Ti4GaSn (space group C2/m, no. 12)
functional: DFT (r2SCAN)
mean distance between the gallium site and the 12 closest atoms: 2.889 Å

NbV2Ga3 (space group C2/m, no. 12)
functional: DFT (r2SCAN)
mean distance between the gallium site and the 12 closest atoms: 2.748 Å

GaSn (space group C2/m, no. 12)
functional: DFT-PBEsol
mean distance between the gallium site and the 12 closest atoms: 3.185 Å

ordered Ga0.8Al0.2 (space group C2/m, no. 12)
functional: DFT-PBEsol
mean distance between the gallium site and the 12 closest atoms: 2.907 Å